Task: estimate the r²SCAN with HSE06 band edges result for a F atom occupying an O lattice site (F<sub>O</sub>) in CuNbO<sub>3</sub> in P2<sub>1</sub>/c, No. 14 (4e (0.25, 0.62, 0.01), under optimal growth conditions for forming this defect) (remark: further charges may be stable).
Answer: formation energy at the VBM for charge state +1 -0.40 eV and formation energy at the VBM for charge state 0 1.41 eV

Q: What does r2SCAN meta-GGA give for La2Au2Ga3 in C2/m?
A: The principal EFG component V<sub>zz</sub> at the Au site is 9.93 ×10²¹ V/m² and the electric field gradient asymmetry η at the gold nucleus is 0.60.

Q: What does r²SCAN+rVV10 give for NiIrSe<sub>4</sub> in C2/m, No. 12?
A: The principal EFG component V<sub>zz</sub> at the Ir site is 9.59 ×10²¹ V/m² and the electric field gradient asymmetry η at the iridium nucleus is 0.37.

Q: What does r²SCAN+U give for EuAsO<sub>2</sub>Br in P2<sub>1</sub>/m, No. 11?
A: The Curie point temperature is 3.8 K, the mean-field estimate of the ordering temperature is 6.3 K, the paramagnetic Curie–Weiss temperature is 6.3 K, the total magnon bandwidth W<sub>mag</sub> is 0.74 meV, the spin-wave stiffness is 1.3 meV Å² and the micromagnetic exchange stiffness is 0.04 pJ/m.

Q: What does r²SCAN + spin-orbit coupling give for ordered Hf<sub>1.5</sub>Zr<sub>0.5</sub>Co in Fmm2, No. 42?
A: The orbital moment μ<sub>L</sub> of Co for b-axis magnetisation is 0.042 μB.

Q: What does r²SCAN+rVV10 give for La4Ir2Se in R-3m?
A: The principal EFG component V<sub>zz</sub> at the Ir site is -3.95 ×10²¹ V/m², the electric field gradient asymmetry η at the iridium nucleus is 0.00, the absolute value of the nuclear quadrupole coupling constant of iridium is 77.9 MHz and the highest-frequency Ir NQR line is 38.9 MHz.

Q: What does HSE06 + spin-orbit coupling give for free holes in K<sub>5</sub>AuP<sub>2</sub> in P6<sub>3</sub>/mmc, No. 194?
A: The maximum S²σ/τ at 300 K is 18 ×10¹⁰ W/(m K² s), the maximum S²σ/τ at 600 K is 20 ×10¹⁰ W/(m K² s) and the maximum S²σ/τ at 900 K is 19 ×10¹⁰ W/(m K² s).

Q: What does r²SCAN + spin-orbit coupling give for LiBaP in P6<sub>3</sub>/mmc, No. 194?
A: The thermopower S (undoped, T = 600 K) is -265 μV/K.

Q: What does HSE06 + spin-orbit coupling give for GeAsSe in C2/m, No. 12?
A: The thermopower S (undoped, T = 600 K) is -110 μV/K and the thermopower S (undoped, T = 900 K) is -112 μV/K.

Task: estimate the r²SCAN + spin-orbit coupling result for Mg<sub>3</sub>MnPd<sub>4</sub> in P4/mmm, No. 123.
Answer: m<sub>L</sub>(Mn) with spins along the a direction 0.011 μB and orbital moment μ<sub>L</sub> of Mn for b-axis magnetisation 0.011 μB

Q: What does r²SCAN with HSE06 band edges give for O vacancy in AgIn(SO4)2 in C2/m (site 4i at 0.27 0 0.11, in the growth that favours it most) (remark: further charges may be stable)?
A: The formation energy at the VBM for charge state +2 is -0.04 eV and the formation energy at the VBM for charge state 0 is 1.03 eV.

Q: What does r²SCAN with HSE06 band edges give for a F-on-O antisite (F<sub>O</sub>) in La<sub>2</sub>OSeF<sub>2</sub> in R-3m, No. 166 (optimal growth conditions for forming the defect)?
A: The formation energy ΔE<sub>f</sub> with the Fermi level at the center of the bandgap is -0.79 eV.